Computed values

| Compound | Space group | Case | Method | Remark | Result |
|---|---|---|---|---|---|
| ZrTi5Ga2N2 | Amm2 | - | r²SCAN | - | minimum optical phonon frequency ω_min at the Γ point (imaginary modes negative) 135.9 cm⁻¹ |
| Mg2SnGe2O8 | C2/m | - | r²SCAN | - | mean bond length at the Ge site for 6-fold coordination 1.916 Å; mean bond length at the Sn site for 6-fold coordination 2.051 Å |
| BaGa2Ge2 | I4/mmm | - | HSE | without LO-TO splitting | top zone-centre optical mode 192 cm⁻¹ |
| InGaPSb | P21/m | same cell size and shape as InAlPSb | r²SCAN | - | minimum optical phonon frequency ω_min at the Γ point (imaginary modes negative) 28.05 cm⁻¹ |
| HfV3C2N2 | P3m1 | - | GGA-PBEsol | - | ΔH_f -0.71 eV/atom |
| Ge2Sn4SiC | Amm2 | -0.8% uniaxial strain along [100] | HSE | without LO-TO splitting | top zone-centre optical mode 516 cm⁻¹ |
| Pb2CdO2I2 | C2/m | - | r2SCAN+rVV10 | - | lattice parameter a 12.54 Å; lattice parameter b 4.020 Å; unit-cell parameter c 8.348 Å; ρ 7.593 g/cm^3; mean distance to the closest neighbouring atom 2.462 Å; β (conventional cell) 122.3 ° |
| BaSrH3Br | C2/m | - | r²SCAN | - | minimum optical phonon frequency ω_min at the Γ point (imaginary modes negative) 63.93 cm⁻¹; average high-frequency dielectric constant 3.936; long-wavelength index of refraction (isotropic average) 1.984 |
| Mo2Si3C5 | R3m | under biaxial strain of +2% in the (0001) plane, other dimensions fixed | GGA-PBEsol | without LO-TO splitting | top zone-centre optical mode 799 cm⁻¹ |
| Al5P4Sb | R3m | -0.5% biaxial strain in the (0001) plane | r²SCAN | - | minimum optical phonon frequency ω_min at the Γ point (imaginary modes negative) 53.02 cm⁻¹; average lattice thermal conductivity at 300 K 36.46 W/(m K); κ_lat ⊥ c at 300 K 48.40 W/(m K); directionally averaged lattice thermal conductivity at 300 K without isotope scattering 36.75 W/(m K) |
| Sr3Bi2Se6 | R-3m | -0.5% uniaxial strain along [1-100] | MACE-MPA-0+D3(BJ) (machine-learned potential) | without LO-TO splitting | top zone-centre optical mode 197 cm⁻¹ |
| Ca2SnGeS4 | P2/m | same cell size and shape as Ca2SnGeSe4 | GW (G₀W₀@HSE06) | - | calculated smallest direct gap 2.176 eV |
| SnGe8Si3 | P3m1 | - | optB88-vdW | - | atomic volume 24.3 Å^3/atom |
| CaBe2PAs | I4mm | - | r²SCAN | without LO-TO splitting | top zone-centre optical mode 564 cm⁻¹ |
| Ir3Pd3Ge2Si | P-6 | - | GGA-PBEsol | - | elastic modulus C33 252.1 GPa; elastic modulus C44 74.68 GPa; Voigt-Reuss-Hill Poisson ratio ν_VRH 0.391; polycrystalline longitudinal sound velocity 4.614 km/s; v_t (polycrystal) 1.955 km/s; Debye temperature Θ_D from the average sound velocity 269.3 K |
| VTiSiC3 | P3m1 | at 1.5 gigapascals | r²SCAN | - | lattice parameter a 3.154 Å; unit-cell parameter c 8.007 Å; ρ 3.922 g/cm^3; mean distance to the closest neighbouring atom 1.920 Å; shortest Ti–neighbor distance in the first coordination shell 1.999 Å; maximum distance from Ti to its first-shell neighbors 2.105 Å |
| Ac4N2Se3 | C2/m | - | TASK | - | calculated bandgap 2.03 eV |
| MgRhZn | Imma | - | PBEsol+DMFT | - | max. long-lived d moment (PM state) 0.032 μB; largest equal-time local magnetic moment of any d shell 0.997 μB; QP mass enhancement 1.076 |
| Ga3AlP2As2 | Pmm2 | at 1 gigapascals | DFT-LDA | - | atomic volume 20.7 Å^3/atom |
| TiV4AlC2 | P-6m2 | - | GGA-PBEsol | - | ΔH_f -0.46 eV/atom |
| Sr2ScSbO6 | I4/m | +0.8% isotropic strain within the (110) plane | GGA-PBEsol | - | minimum optical phonon frequency ω_min at the Γ point (imaginary modes negative) -54.38 cm⁻¹; average high-frequency dielectric constant 4.294; long-wavelength index of refraction (isotropic average) 2.072 |
| NbPtSi | Pnma | - | GGA-PBEsol | - | compression modulus 236 GPa |
| ZrAu4 | I4/m | on the lattice of TiAu4 | r²SCAN | - | minimum optical phonon frequency ω_min at the Γ point (imaginary modes negative) 88.40 cm⁻¹ |
| Hf3TiCN3 | P3m1 | - | GGA-PBEsol | - | atomic volume 11.1 Å^3/atom |